First-principles data

| compound | symmetry | system | method | remark | calculated E_g [eV] |
|---|---|---|---|---|---|
| TaWS4 | P-6m2 | - | vdW-DF-cx | - | 0.00 |
| hexagonal CuGe₂La₂Ni | P6̄m2 | - | SOGGA | - | 0.00 |
| tetragonal BaLiN | P4₂/mmc | - | HSE | doubtful | 0.32 |
| rhombohedral Cu₃K₃P₂ | R3̄m | at a pressure of 4 GPa | HSE | - | 2.01 |
| rhombohedral Lu₄O₉Sr₃ | R32 | - | r2SCAN+D3(BJ)-ATM | - | 3.54 |
| orthorhombic AlGa₂Mo₃Sb₃ | Fmm2 | under biaxial strain of -1.6% in the (100) plane | HISS | - | 0.00 |
| monoclinic CaCd₂Cs₂S₄ | C2/m | uniaxial strain ∥ [100]: +2.4% | AM05 | - | 2.04 |
| monoclinic Ba₂O₆PbSn | C2/m | uniaxial strain ∥ [100]: +2% | GGA-PBEsol | - | 0.47 |
| orthorhombic BCCo₄Sc₂Si₂ | Amm2 | - | r²SCAN | - | 0.00 |
| rhombohedral Bi₂NaO₆Ta | R3 | - | HSEsol | - | 4.22 |
| rhombohedral CaSb₂Ti | R3m | - | GGA-PBEsol | - | 0.00 |
| Hf2Zr3Zn | P4/mmm | - | HSE | - | 0.00 |